With r2SCAN, we obtain for Ca6 Pd2 Ru1 (No. 189) a formation energy from the elements of -0.28 eV per atom. With r2SCAN, we obtain for As4 Na8 Ti1 (No. 227) a bulk elastic modulus of 28 GPa. Calculations on B3 O6 Sb1 (No. 19) with r2SCAN+rVV10 yield a bulk elastic modulus of 20 GPa. Calculations on Ge5 Pd15 Pt1 Te6 (001) (No. 8) with r2SCAN yield an E$_{surf}$ of 0.38 J m⁻². Calculations on Ge2 Ho2 In1 (201) (No. 127) with r2SCAN yield a WF of 3.93 eV. With r2SCAN+rVV10, we obtain for Ga1 Sb3 Sn1 Zn1 (No. 44) a shear modulus of 28 GPa and a tensile modulus of 71 GPa. Calculations on interstitial H in Pb6YTe7 (R-3) with r2SCAN+rVV10 yield a H-induced change in net cell magnetic moment (one atom added) of 0.00 Bohr magnetons. With r2SCAN+rVV10, we obtain for Ba1 F1 N3 Th2 (No. 62) a bulk elastic modulus of 88 GPa. Calculations on TbFe4P12 (Im-3) with r2SCAN (remark: 4f moments left out) yield a magnetic moment of 0.00 μ_B/atom. With HSE06, we obtain for Ba1 Cs2 O2 (No. 166) a computed energy gap of 2.34 eV. Calculations on Cl4 Cs2 Ge1 (No. 18) with r2SCAN+rVV10 yield a shear modulus of 6 GPa and a tensile modulus of 15 GPa. With r2SCAN, we obtain for Fe3 Sc1 Si2 (No. 191) a magnetic moment of 0.00 μ_B/atom. With r2SCAN, we obtain for Co3BeSi2 (P212121) a calculated density of 6.60 g/cc, an energy of cohesion of 4.96 eV per atom and a DOS at the Fermi level of 0.445 per eV per atom. Calculations on MgAl2O4 (P213) with r2SCAN yield a calculated density of 3.60 g/cc, an energy relative to competing phases of 34 meV atom⁻¹ and an energy of cohesion of 6.11 eV per atom. As measured, MgAl2O4 (Fd-3m) has a cohesive energy of 6.101 eV per atom. As measured, MgAl2O4 (spinel, Fd-3m) has a density of 3.6 g/cm³ (296 K). Calculations on Cs2TlBr5 (Pnma) with r2SCAN+rVV10 yield a magnetic moment of 0.00 μ_B/atom. With r2SCAN+rVV10, we obtain for Al1 Be2 Cu1 Te4 (102) (No. 121) a valence band maximum below the vacuum level of 5.15 eV.